DFT results

We ran LDA on r2SCAN+rVV10 geometries on a free-standing (101) film of 5 cation layers cut from tetragonal (P42/nmc) HfO2 (indexed on a 3.6 × 3.6 × 5.2 Å cell, with 2 H2O taken up on each face per 45 Å² cell) (remark: not checked against measurements; it may have no barrier to the lower form; only metastable) and found that its relative energy (references: bulk monoclinic P21/c and free H2O, 0 K) is 150.6 meV per cation. When a vacuum-separated ZrO2 (001) slab containing 6 cation planes and constructed from the tetragonal structure (space group P42/nmc) (planes indexed using lattice constants 3.6, 3.6, 5.2 Å, after adsorption of 4 H2O on each face of the 26 Å² cell) is calculated with one-shot HSE06 on r2SCAN+rVV10 orbitals and geometries (remark: not checked against measurements; it may have no barrier to the lower form; only metastable), the relative energy (references: bulk monoclinic P21/c and free H2O, 0 K) is -31.2 meV per cation.